4H-SiC [P63mc], vacancy of Si next to interstitial F, 4H polytype, charge -2, spin 1/2, on the quasi-cubic site of Si, about Cs symmetry, nucleus: Si with 4 C at 1.82 to 1.90 Å, 1.82 Å from the atom with the most spin, mean of 2 alike; HSE06 hybrid DFT (remark: the isotropic part lacks core polarization); principal ²⁹Si hyperfine value (smallest in size) 31.6 MHz; principal ²⁹Si hyperfine value (middle in size) 32.1 MHz; principal ²⁹Si hyperfine value (largest in size) 33.7 MHz
diamond cubic Si [Fd-3m], B_Si-Fe_i associate, charge +1, spin 2, about Cs symmetry, nucleus: Si with 4 Si at 2.36 to 2.42 Å and 1 Fe at 2.74 Å, 2.74 Å from the atom with the most spin; HSE06 hybrid DFT (remark: the isotropic part lacks core polarization); principal ²⁹Si hyperfine value (smallest in size) -5.28 MHz; principal ²⁹Si hyperfine value (middle in size) -6.98 MHz; principal ²⁹Si hyperfine value (largest in size) -10.2 MHz
β-Si3N4 [P63/m], N on Si's site, charge +2, spin 1/2, about Cs symmetry, nucleus: Si with 4 N at 1.73 to 1.76 Å, 3.34 Å from the atom with the most spin, mean of 2 alike; HSE06 hybrid DFT (remark: the isotropic part lacks core polarization); principal ²⁹Si hyperfine value (smallest in size) 1.37 MHz; principal ²⁹Si hyperfine value (middle in size) 2.85 MHz; principal ²⁹Si hyperfine value (largest in size) 2.92 MHz